Formula & Space group & Case & Functional & Remark & Result \\
\hline
rhombohedral RuCo2Ni2 & R-3m & Mn-for-Ni substitution, 12.5% Mn doping & AM05 & - & density of states within about 0.4 eV of the Fermi level 1.346 states/eV per atom; spin polarisation near the Fermi level -28.88 %; net spin moment of the cell 18.66 μB; largest spin moment on one atom 2.667 μB \\
NbW4 & I4/mmm & - & r2SCAN & - & density of states within about 0.4 eV of the Fermi level 0.380 states/eV per atom \\
A15 Ti3Ir & - & Cd-for-Ir substitution, 12.5% Cd doping & r2SCAN & - & density of states within about 0.4 eV of the Fermi level 1.187 states/eV per atom \\
monoclinic HfTiTa2Si8 & Pm & neutral missing Ta atom (site 1 of 2), simulation box of 24 atoms & r2SCAN & - & density of states within about 0.4 eV of the Fermi level 0.235 states/eV per atom \\
trigonal ZrMoS3Te & P3m1 & - & PBE & doubtful & density of states within about 0.4 eV of the Fermi level 0.206 states/eV per atom \\
hexagonal VNbC2 & P-6m2 & neutral missing Nb atom, simulation box of 36 atoms & PBE & - & density of states within about 0.4 eV of the Fermi level 0.664 states/eV per atom; spin polarisation near the Fermi level 2.17 %; net spin moment of the cell 1.532 μB; largest spin moment on one atom 0.384 μB \\
Li4Mg3Cd & R-3m & - & PBEsol & - & density of states within about 0.4 eV of the Fermi level 0.368 states/eV per atom \\
monoclinic Ni2RhTe4 & C2/m & - & PBEsol & - & density of states within about 0.4 eV of the Fermi level 0.587 states/eV per atom; energy of mixing from Rh3Te4 and Ni3Te4 in the C2/m structure -2.120 meV/atom \\
NiAs-type PtSn & P63/mmc & neutral Sn-on-Pt antisite, 32-atom cell & MS2 & - & density of states within about 0.4 eV of the Fermi level 0.403 states/eV per atom \\
rhombohedral ordered Hf0.6Zr0.4N & R-3m & neutral missing Zr atom, simulation box of 30 atoms & r2SCAN & - & density of states within about 0.4 eV of the Fermi level 0.252 states/eV per atom \\
monoclinic TiAu4 & C2/m & Mo-for-Ti substitution, 1 in every 6 substituted & PBEsol & - & density of states within about 0.4 eV of the Fermi level 0.598 states/eV per atom; spin polarisation near the Fermi level 19.92 %; net spin moment of the cell 2.453 μB; largest spin moment on one atom 1.527 μB \\
monoclinic Nb2W2Mo & Cm & Zr-for-Nb substitution (8-fold site), 25% Zr doping & PBEsol & - & density of states within about 0.4 eV of the Fermi level 0.685 states/eV per atom \\
Ta3CN2 & Amm2 & - & PW91 & doubtful: the average over energy may be far from the value at the Fermi level itself, and can even change the other way & density of states within about 0.4 eV of the Fermi level 0.230 states/eV per atom \\
tetragonal GeSi2C2Sn & I-4m2 & - & BLYP & - & density of states within about 0.4 eV of the Fermi level 0.107 states/eV per atom \\
monoclinic Ni3PdSi4 & Pm & - & LDA & - & density of states within about 0.4 eV of the Fermi level 0.282 states/eV per atom \\
NbMoS4 & P-3m1 & neutral S-on-Mo antisite, 36-atom cell & optB88-vdW & doubtful & density of states within about 0.4 eV of the Fermi level 0.462 states/eV per atom \\
rhombohedral ordered Si0.5Ge0.3Sn0.2 & R3m & Mn-for-Si substitution (site 2 of 5), 20% Mn doping & PBEsol & - & density of states within about 0.4 eV of the Fermi level 0.346 states/eV per atom \\
trigonal TiTa2Nb3N6 & P3m1 & - & LDA & - & density of states within about 0.4 eV of the Fermi level 0.310 states/eV per atom \\
trigonal ZrPt2Se6 & P-3m1 & I-for-Se substitution (site 2 of 3), 1 in every 24 substituted & r2SCAN+D3(BJ) & - & density of states within about 0.4 eV of the Fermi level 0.272 states/eV per atom \\
monoclinic Hf2Zr2TaNbN6 & C2 & - & PBEsol & - & density of states within about 0.4 eV of the Fermi level 0.335 states/eV per atom; energy of mixing from HfZrNbN3 and HfZrTaN3 in the Imm2 structure -2.489 meV/atom \\
211 MAX phase Ti2AlC & - & neutral Al-on-Ti antisite defect, simulation box of 32 atoms & r2SCAN & - & density of states within about 0.4 eV of the Fermi level 0.366 states/eV per atom \\
trigonal GaAlNAs & P3m1 & neutral Li in an interstitial position, simulation box of 32 atoms & TPSS & - & density of states within about 0.4 eV of the Fermi level 0.109 states/eV per atom \\
hexagonal ordered Hf0.5Zr0.5N & P-6m2 & O-for-N substitution, 5.56% O doping, -1.2% biaxial strain in the (0001) plane & r2SCAN & - & density of states within about 0.4 eV of the Fermi level 0.251 states/eV per atom \\
monoclinic SnGe2 & C2/m & - & r2SCAN & - & density of states within about 0.4 eV of the Fermi level 0.042 states/eV per atom \\